Calculated properties

* SrNa2SiTe4 (I-42m): DFT-LDA computed band gap E_g 1.0 eV
* Ru4NiPd3P4 (P-43m, No. 215): HSEsol computed band gap E_g 0.0 eV